DFT results

## rock-salt MgO with 4 Be for Mg in 16 formula units, one quasi-random cell, (001) film clamped to the lattice of VN, space group P1, pseudocubic axes a ≤ b
PBEsol on r²SCAN+rVV10 geometries results
remark: not checked against measurements
a-axis Born effective charge averaged over the O atoms: -1.94 e
mean Born effective charge Z*bb of O: -1.94 e
mean oxygen Born dynamical charge along c: -1.95 e

## clean (0001) surface of ruthenium, C atom (in C2H5; bonded to 3 H and C) of reacted EtI (split into C2H5 (on Ru) and I (on Ru)), adsorbed at an areal density of 0.99/nm²
RPBE ΔSCF on r²SCAN+rVV10 geometries results
remark: its lab check passed, but had no case like this; other products may be lower
C 1s core-level binding energy relative to EF (calibrated against one experimental peak): 284.38 eV

## bare W(110), reaction AlMe3 → C3H8Al* + H* (by C-H scission; AlMe3 = trimethylaluminium) at a full inhibitor layer of (dimethylamino)trimethylsilane (bound by SiMe3(NMe2) → SiC5H14N* + ½ H2; 2.0 per nm²), 1.48 nm² cell
optB88-vdW//r²SCAN+rVV10 results
remark: not checked against measurements; other bonds change too
reaction energy to the adsorbed products, relative to the separated reactants: -1.97 eV

## CH3Cl* dissociation to CH3* + Cl* at the (111) surface of rhodium
harmonic transition-state theory on rev-vdW-DF2 results
remark: this method missed its lab check on barriers
log10 of the forward rate constant in s⁻¹ at 200 °C: 5.3
log10 of the forward rate constant in s⁻¹ at 300 °C: 6.7
log10 of the forward rate constant in s⁻¹ at 400 °C: 7.7
common logarithm of the rate constant of the back reaction in s⁻¹ per site, at 300 °C and unit coverages: -3.9
log10 of the reaction probability per gas-surface collision at 300 °C: -3.5

## α-cristobalite SiO2(101) with 4.9 single silanols per nm², etch step (*O)3Hf(OH) + HF(g) + H2O(g) → (*O)3HfF + H2O(g) + H2O(g) (HF replacing OH, with H2O as the proton's relay; Hf in place of the reacting Si atom), 1.63 nm² cell
HSE06-D3(BJ)//r²SCAN+rVV10 with a ωB97M-V cluster correction results
remark: not checked against measurements
ΔE_rxn with reactants and products at infinite separation: -0.49 eV
reaction energy before product desorption (relative to isolated reactants): -1.53 eV
combined desorption energy of the two volatile products: 1.04 eV

## the gas-phase ion-pair formation e⁻ + SiH2(NEt2)2 → SiH2(NEt2)⁻ + NEt2⁺ (rearranged) + e⁻
r²SCAN-D4//ωB97X-D3(BJ) results
remark: not checked against measurements
thermochemical onset at 0 K: 7.85 eV

## amorphous InGaZnO4 with a surface OH density of 6.9 nm⁻², F atom (bonded to B, and to Ga of the surface) of intact adsorbed BF3, adsorbed at an areal density of 0.86/nm²
r²SCAN ΔSCF on r²SCAN+rVV10 geometries results
remark: not checked against measurements; one small patch, and a learned potential made the glass; the surface is metastable, as it has a lower form; partly dissociated, with a bond stretched by over 18%; a bond of the surface opens
F 1s XPS chemical shift referenced to the F atom bonded to B in the free BF3 molecule: -3.81 eV
initial-state term of ΔEB(F 1s) relative to F attached to B in BF3 gas: -1.40 eV
F 1s core-level shift minus its initial-state part, relative to F bonded to B in gas-phase BF3: -2.41 eV

## the gas-phase dissociative ionization e⁻ + ZrCl2(OH) → ZrCl(OH)⁺ + Cl + 2 e⁻
B2GP-PLYP-D3(BJ)//ωB97X-D3(BJ) results
remark: not checked against measurements
thermochemical onset at 0 K: 12.08 eV

## OH-terminated amorphous HfO2 (6.7 OH nm⁻²), bis(cyclopentadienyl)dimethylhafnium adsorbed on a full inhibitor layer of aniline (bound by aniline + OH* → C6H6N* + H2O; 4.2 per nm²), less one molecule per cell,, in-plane cell area 1.19 nm², pressure of the gas 10 Pa
transition-state theory on r²SCAN+rVV10 results
remark: not checked against measurements; one patch of a glass that a learned potential made; with estimated vibrations
common logarithm of the fraction of sites occupied by the intact molecule at equilibrium at 250 °C, disregarding reactions: -7.1

## cyclo[C(CHCH3)CHCH(O)CHCHCH]* + O* → cyclo[C(CHCH2)CHCH(O)CHCHCH]* + OH* on Mo(111)
harmonic transition-state theory on optB88-vdW//rev-vdW-DF2 results
remark: the same calculation in rev-vdW-DF2 missed its lab check on barriers
lg(kf/s⁻¹) at 200 °C, site-normalised, unit coverages: 4.2
lg(kf/s⁻¹) at 300 °C, site-normalised, unit coverages: 5.7
lg(kf/s⁻¹) at 400 °C, site-normalised, unit coverages: 6.8
common logarithm of the rate constant of the back reaction in s⁻¹ per site, at 300 °C and unit coverages: 7.5

## ZrO2 with an amorphous structure, one H2 molecule, at the minimum-energy site of one simulation cell, centre 2.39 Å from the closest atom of the guest-free glass, closest contact H···O = 2.18 Å
rev-vdW-DF2 on r²SCAN+rVV10 geometries results
remark: not checked against measurements; a learned potential made the glass; for the intact gas, which may also react with the glass
incorporation energy E_inc (free-gas reference, negative means bound): 0.11 eV

## Si interstitial near the SiO2/Si3N4 interface, 6.6 Å into the amorphous Si3N4 from interface 2, bonded to 4 N at charge +4, bonded to 1 H + 2 N + 1 Si at charge -2
HSE06 results
remark: one site in one model; shallow levels aren't counted; includes a wider rearrangement of the stack; the defect moves or rebonds away from this site
q(EF = E_VBM), a-Si3N4: 4 e
stable charge state at the CBM of amorphous Si3N4: -2 e

## amorphous In-Ga mixed oxide with a molar In-to-Ga ratio of 1:2, O atom (bonded to 3 Ga at 1.88 to 1.89 Å), quenched structure 1, no defects
r2SCAN results
remark: such values missed their lab check; a learned potential made the glass
oxygen-17 quadrupolar coupling C_Q: 6.38 MHz
quadrupolar asymmetry: 0.27

## SO2 on the Si(100)-(2×1):H surface, one H on every dimer atom, not dissociated, surface concentration 0.85E14 cm-2
RPBE-D3//r²SCAN+rVV10 results
remark: not checked against measurements; at best metastable, as a reacted form is lower in r2SCAN+rVV10
adsorption energy (negative if bound): -0.21 eV

## wurtzite Al0.67Sc0.33N with Y on 8.33% of the cation sites, stress-free, one quasi-random Al28Sc16Y4N48 cell, single domain
PBEsol results
remark: not checked against measurements
piezoelectric coefficient e33: 2.79 C/m²
piezoelectric coefficient e31: -0.77 C/m²
piezoelectric coefficient e15: -0.27 C/m²
e31,eff of a substrate-clamped thin film: -2.90 C/m²

## gaseous InH2(NH3), name: amminedihydridoindium
ωB97M-V//ωB97X-D3(BJ) results
energy change of the cation on relaxation from the neutral geometry: -1.01 eV
energy change on geometry relaxation after vertical electron attachment to the neutral (anion breaks into loosely associated fragments): -0.66 eV